crystal; symmetry; system; functional; remark; electron affinity (EA) [eV]
(010)-oriented Ag2TeS3 surface; Cc, #9; outermost layer S, subsurface Ag, from the bulk band edges; HSE06 hybrid DFT; -; 4.3
Sr2SeS; P4/mmm; (001) surface, ending in SrS over SrSe, from the bulk band edges; r2SCAN+rVV10; -; 1.9
(0001)-oriented WSeS surface; P-3m1, #164; outermost layer S, subsurface W, from the bulk band edges; r2SCAN+rVV10; -; 4.4
LaMnN2; Pmmn; (101) surface, ending in La over MnN, from the bulk band edges; r2SCAN meta-GGA; The ionisation energy lies outside the usual range, so it may be wrong; 1.3
(010)-oriented Sr2Al6O11 surface; Pnnm, #58; outermost layer 2 Al, subsurface O, from the bulk band edges; HSE06 hybrid DFT; -; 1.5
(11-1)-oriented α-NiMoO4 surface; -; outermost layer 2 O, subsurface O, from the bulk band edges; HSE06 hybrid DFT; -; 3.7
(121)-oriented Ca3SiO surface; Imma, #74; outermost layer 2 Ca, subsurface Ca, from the bulk band edges; HSE06 hybrid DFT; The ionisation energy lies outside the usual range, so it may be wrong; 1.1
(101)-oriented Rb2AgCl3 surface; Pnma, #62; outermost layer Rb, subsurface Cl, Cl and Cl, from the bulk band edges; r2SCAN+rVV10; -; 1.4
ScPS4; P-1; (011) surface, ending in S over S and Sc, from the bulk band edges; r2SCAN+rVV10; -; 4.6
(0001)-oriented BaCaAs2 surface; P-6m2, #187; outermost layer a half layer of Ba, subsurface As, from the bulk band edges; HSE06 hybrid DFT; The ionisation energy lies outside the usual range, so it may be wrong; 0.9
(0001)-oriented 6H-perovskite Ba3LaRu2O9 surface; -; outermost layer a half layer of La, subsurface 3 O, from the bulk band edges; r2SCAN meta-GGA; -; 1.4
(105)-oriented Cu2CdSiS4 surface; I-42m, #121; outermost layer S, subsurface Cu, Si, S and S, from the bulk band edges; HSE06 hybrid DFT; -; 3.6